Computed values

Within r²SCAN+rVV10, a surface Si atom (bonded to 4 Ni and Si, and to O of the adsorbate; 0.1 Å above the adsorbate-free surface's top heavy atom; one of 2 alike) beside reacted CF3COOH (split into OH (on Si) and C2F3O (on Ni and Si)) on clean NiSi(010) surface (indexed in Pnma with b as the shortest axis) (surface coverage 0.89 nm⁻²) (remark: the thin slab distorts; the surface is metastable, as it has a lower form; other products may be lower) is found to have a shortest Si-Ni bond distance of 2.27 Å, a Si-Ni bond length (max) of 2.39 Å, a bonded Si–Si distance of 2.59 Å and a silicon–oxygen bond distance to the adsorbate of 1.64 Å.